Simulation summary

the surface step AlH₃(N(CH₃)₃)* → AlH₂(N(CH₃)₃)* + H* on the Ru(0001) surface was studied in rev-vdW-DF2 (remark: this method puts whole depositions too far uphill), where its reaction energy with each species adsorbed separately equals -0.02 eV.

Within RPBE//rev-vdW-DF2, decomposition of adsorbed CHCHC to adsorbed CHC and adsorbed CH on Al/Sc-terminated Al₃Sc(111) (remark: not checked against measurements) is found to have a reaction energy with each species adsorbed separately of 0.88 eV.

Within r2SCAN+rVV10//rev-vdW-DF2, the reaction Mo(CH2CHCH2)Cp(CO)* → Mo(CH2CHCH2)(Cp)* + CO* on Mo(321) (remark: this method puts whole depositions too far uphill) is found to have a reaction energy with each species adsorbed separately of -0.04 eV.

Within HSE06-D3(BJ)//r2SCAN+rVV10, the reaction O-[C4H12NSi]* + HfCp2Cl2 → O-Hf(C5H5)2Cl* + [C4H12NSi]Cl (HfCp2Cl2 = dichlorobis(cyclopentadienyl)hafnium) at a full inhibitor layer of bis(dimethylamino)dimethylsilane (bound by SiMe2(NMe2)2 + H* → SiC4H12N* + C2H7N; 2.1 per nm²) on amorphous SiO₂ with 4.1 OH/nm² (1.45 nm² cell) (remark: not checked against measurements; one patch of a glass that a learned potential made; the slab has a lower form) is found to have a reaction energy from the separated reactants to the adsorbed products of 0.98 eV and an overall reaction energy, separated reactants to separated products of 0.32 eV.

Within rev-vdW-DF2, the surface reaction IrF₆(ads) + Si(CH₃)₃(ads) → IrF₅(ads) + SiF(CH₃)₃(ads) on Ir(111) (remark: this method puts whole depositions too far uphill) is found to have a reaction energy with each species adsorbed separately of -1.37 eV.